alpha-aluminium oxide, Fe(i) center, charge +1, spin 3/2, about Ci symmetry, nucleus: Al with 6 O at 1.84 to 2.03 Å and 1 Fe at 2.19 Å, 2.19 Å from the atom with the most spin, mean of 2 alike / PBEsol on HSE06 geometries / ²⁷Al quadrupolar coupling constant -7.04 MHz / net spin within the atom's Voronoi cell -0.016 electrons